Simulation summary

compound; symmetry; system; method; remark; me* [m₀]
WMoO4; P-6m2; -; DFT-LDA; -; 0.64
Ag1 F2 Li1; Cm; -; AM05; -; 0.76
ordered Ga₀.₅Al₀.₅P; P3m1; -; DFT (PBE); doubtful: the k-points may have missed a band edge, or a crossing of bands; 0.15
Cd1 Mg1 O4 Pb2; I4mm; -; rVV10; doubtful: the gap is so narrow that the bands may be inverted; 0.31
ordered AlSe₀.₅S₀.₅; P6̄m2; -; PBE+D3(BJ); -; 0.50
ZrGeO4; P-4m2; -; SCAN; -; 0.28
Pb3Ge3WO12; R3; +1% biaxial strain in the (0001) plane; DFT (PBEsol); doubtful; 2.23
SiGe5N8; Pm; +2.25% shear strain between [010] and [001]; DFT (PBE); -; 0.27
Ge1 Mg2 O6 Ti1; Cc; -; DFT (PBE); -; 0.52
BaSrHfTiO6; F-43m; -; r2SCAN meta-GGA; -; 0.69
Mg6ZnS7; R-3m; -1% uniaxial strain along [0001]; r2SCAN+D3(BJ); doubtful: the result may have an error that comes from the set-up or the analysis; 0.43
Ge3 O8 Zr1; C222; -; DFT (PBE); -; 0.36
tetragonal PbVO₃; -; ε_biax = +0.75% in the (001) plane; DFT (PBEsol); doubtful: the gap is so narrow that the bands may be inverted; 3.46
α-PbO; P4/nmm; -; DFT-LDA; -; 0.32
TiSO5; Pnma; -0.8% biaxial strain in the (001) plane; DFT (PBEsol); doubtful; 1.03
MgZnSi2O6; Cm; +2% uniaxial strain along [010]; DFT (PBEsol); -; 0.38
O6 Pb2 Ti1 Zr1; P4mm; ε_biax = -1.2% in the (001) plane; GLLB-SC; doubtful; 1.09
ordered Mg₀.₅Zn₀.₅O; P3m1; ε_biax = -3% in the (0001) plane; DFT (PBE); -; 0.28
Ag2 Mn1 O8 V3; R3m; -; DFT (PBE); not the ground state; 2.03
As1 K2 Sb1 Sn2; P3m1; +2% uniaxial deformation along [11̄00], cell otherwise fixed; DFT (PBE); doubtful: the gap is so narrow that the bands may be inverted; 0.24
Ge1 O3 Ti1; Pm3̄m; -; DFT (PBEsol); doubtful; 0.27
Al3 Lu1 O6; R3; at the lattice parameters of GaAl₃O₆; r2SCAN meta-GGA; -; 0.49
Pt1 S2 Se2 Ti1; P2/m; -; optB88-vdW; doubtful: the gap is so narrow that the bands may be inverted; 1.25
Ag1 Ca1 F1 O1; P4/nmm; -; DFT (PBE); -; 0.39